At the r2SCAN meta-GGA level, Ba2In7Ge [P-4m2, tetragonal] shows an enthalpy of formation of -0.5 eV per atom.

At the r2SCAN meta-GGA level, Li5Rh3O8 [P-1] shows an enthalpy of formation of -1.6 eV per atom.

According to r2SCAN+rVV10, CsTl2PbCl5 [Immm, orthorhombic] has an enthalpy of formation of -1.5 eV per atom.

At the r2SCAN+U level, FeTiSbO6 [P-31c, trigonal] shows an enthalpy of formation of -2.1 eV per atom.

At the r2SCAN meta-GGA level, K3Pd3P2 [R-3m, rhombohedral] shows an enthalpy of formation of -0.5 eV per atom.

At the r2SCAN meta-GGA level, Sc5CSe5 [C2/m] shows an enthalpy of formation of -1.7 eV per atom.

According to r2SCAN meta-GGA, RbGdCu2P2 [P-3m1] has an enthalpy of formation of -0.8 eV per atom.

At the r2SCAN meta-GGA level, BaHf2CuP4 [Cmcm, orthorhombic] shows an enthalpy of formation of -1.1 eV per atom.

At the r2SCAN meta-GGA level, NaLiNb2Te4 [P-3m1, trigonal] shows an enthalpy of formation of -0.8 eV per atom.

At the r2SCAN+rVV10 level, K2BaCdBi2 [Pmc2_1, orthorhombic] shows an enthalpy of formation of -0.7 eV per atom.

According to r2SCAN meta-GGA, VCo2Ni2 [C2/m, monoclinic] has an enthalpy of formation of -0.1 eV per atom.

According to r2SCAN+rVV10, ScPSe2S2 [P-1, triclinic] has an enthalpy of formation of -1.0 eV per atom.

At the r2SCAN meta-GGA level, Zr6RhSn [Pm-3, cubic] shows an enthalpy of formation of -0.4 eV per atom.

According to r2SCAN meta-GGA, BaSrIn2 [Pmm2, orthorhombic] has an enthalpy of formation of -0.5 eV per atom.

According to r2SCAN meta-GGA, La3Ni2Zn2 [C2/m, monoclinic] has an enthalpy of formation of -0.3 eV per atom.

At the r2SCAN+rVV10 level, TlAuCl2F2 [C2/c, monoclinic] shows an enthalpy of formation of -1.2 eV per atom.

According to r2SCAN meta-GGA, ScCu3Ga2 [P63/mmc] has an enthalpy of formation of -0.3 eV per atom.

According to r2SCAN+rVV10, MnSb2N4H8S4 [C2/c] has an enthalpy of formation of -0.3 eV per atom.

At the r2SCAN meta-GGA level, YPd2Al2 [P4/nmm] shows an enthalpy of formation of -0.9 eV per atom.

According to r2SCAN meta-GGA, HfMoCr [Imma, orthorhombic] has an enthalpy of formation of 0.0 eV per atom.

At the r2SCAN meta-GGA level, Ho3Pd2Ga9 [Immm, orthorhombic] shows an enthalpy of formation of -0.7 eV per atom.

According to r2SCAN meta-GGA, Cu4Au [I4/m] has an enthalpy of formation of 0.0 eV per atom.

At the r2SCAN+rVV10 level, Rb2Zn2Te3 [C2/m, monoclinic] shows an enthalpy of formation of -0.8 eV per atom.

At the r2SCAN meta-GGA level, Mg2In7 [P-31m, trigonal] shows an enthalpy of formation of 0.0 eV per atom.

According to r2SCAN meta-GGA, HfCu4Zn [F-43m, cubic] has an enthalpy of formation of -0.2 eV per atom.

At the r2SCAN+U level, Rb2CdMnF6 [Fm-3m, cubic] shows an enthalpy of formation of -2.9 eV per atom.

According to r2SCAN+rVV10, C18H8N5S2 [P2_1/m, monoclinic] has an enthalpy of formation of 0.2 eV per atom.

According to r2SCAN meta-GGA, NiCu6 [R-3m, rhombohedral] has an enthalpy of formation of 0.1 eV per atom.

According to r2SCAN meta-GGA, Ge2Ta2O7 [Cmc2_1, orthorhombic] has an enthalpy of formation of -2.3 eV per atom.

According to r2SCAN+rVV10, Sr4PdAu [C2/c, monoclinic] has an enthalpy of formation of -0.4 eV per atom.

According to r2SCAN meta-GGA, SnIrO4 [Cmmm, orthorhombic] has an enthalpy of formation of -1.3 eV per atom.

At the r2SCAN+U level, ZnCoPu2O8 [Cmmm] shows an enthalpy of formation of -2.3 eV per atom.